a-Co79B11Si10 / r2SCAN (remark: a learned potential made the glass) / ρ 8.136 g/cm³ / mean coordination 12.2 / average nearest-neighbor bond length 2.447 angstrom / ΔE_form -0.0127 eV per atom
amorphous Al38Hf32Sc16Ta14 oxide / r²SCAN+rVV10 (remark: a learned potential made the glass) / ρ 6.446 g/cm³ / elastic modulus (E) 131 GPa / average cation CN 5.57 / average nearest-neighbor bond length 1.987 angstrom / ΔE_form -3.45 eV per atom
melt-quenched amorphous In2O3-SiO2-SnO2-ZnO (molar ratio 22.7:31.9:24.5:20.9) / r²SCAN+rVV10 (remark: a learned potential made the glass) / ρ 5.483 g/cm³ / elastic modulus (E) 98.4 GPa / average cation CN 5.11 / average nearest-neighbor bond length 2.006 angstrom / ΔE_form -2.09 eV per atom
a-Co56Ni16Ta16Zr12 / r2SCAN (remark: a learned potential made the glass) / ρ 10.37 g/cm³ / mean coordination 12.3 / average nearest-neighbor bond length 2.655 angstrom / ΔE_form -0.0450 eV per atom
a-Ni56Si23Mo14B7 / r2SCAN (remark: a learned potential made the glass) / ρ 7.868 g/cm³ / mean coordination 11.9 / average nearest-neighbor bond length 2.500 angstrom / ΔE_form -0.256 eV per atom
amorphous Ta67Si25Sr8 oxide / r²SCAN+rVV10 (remark: a learned potential made the glass) / ρ 5.918 g/cm³ / elastic modulus (E) 72.0 GPa / average cation CN 5.32 / average nearest-neighbor bond length 1.970 angstrom / ΔE_form -3.04 eV per atom
melt-quenched amorphous S40Te31Ge29 / r²SCAN+rVV10 (remark: a learned potential made the glass) / ρ 3.952 g/cm³ / elastic modulus (E) 17.5 GPa / mean coordination 2.58 / average nearest-neighbor bond length 2.403 angstrom / ΔE_form -0.140 eV per atom
melt-quenched amorphous HfO2-WO3-La2O3-Al2O3 (molar ratio 58.6:26.4:9.8:5.2) / r²SCAN+rVV10 (remark: a learned potential made the glass) / ρ 7.650 g/cm³ / elastic modulus (E) 94.6 GPa / average cation CN 6.16 / average nearest-neighbor bond length 2.128 angstrom / ΔE_form -3.29 eV per atom